DFT results

Task: estimate the r2SCAN result for Br on O's site in HfZrO4 (P-1) (an ordered alloy, on the 2i site with 1 Hf + 2 Zr + 1 O neighbours at a mean 2.20 Å).
Answer: Bader charge of the Br atom in charge state +3 0.19 e